Calculations on In2GaAlAs4 in Pmm2, no. 25 (under biaxial strain of +1% in the (100) plane) with PBE yield a volume of 26.9 Å³ per atom.
With PBE, we obtain for Cr5B3 in I4/mcm, no. 140 a density of states within about 0.4 eV of the Fermi level of 0.792 states/eV per atom.
With LAK, we obtain for ordered Hf0.5Zr0.5N in P-6m2, no. 187 (uniaxial [1-100] strain of +1%, laterally clamped) (remark: doubtful) a mean Fermi velocity of 4.604 10⁵ m/s.
Calculations on ordered In0.5Ga0.5Se in R3m, no. 160 (-2.4% equibiaxial strain in (0001), other strain components zero) with PBE+D3(BJ) (remark: without LO-TO splitting) yield a top optical phonon of 274 cm⁻¹.
Calculations on Pd4Al3Ge in R3, no. 146 with WC yield a density of states within about 0.2 eV of the Fermi level of 0.209 states/eV per atom.
Calculations on Ba2PbSnO6 in P4/mmm, no. 123 (uniaxial [110] strain of +1%, laterally clamped) with r2SCAN (remark: doubtful: the average over energy may be far from the value at the Fermi level itself, and can even change the other way) yield a density of states within about 0.2 eV of the Fermi level of 0.197 states/eV per atom.
With r2SCAN, we obtain for TiNbRu2 in P4/mmm a density of states within about 0.2 eV of the Fermi level of 0.695 states/eV per atom and a mean Fermi velocity of 3.676 10⁵ m/s.
Calculations on MgCdZn2O4 in P3m1, no. 156 with r2SCAN yield a hole mass (harmonic mean over directions) of 0.707 m_e.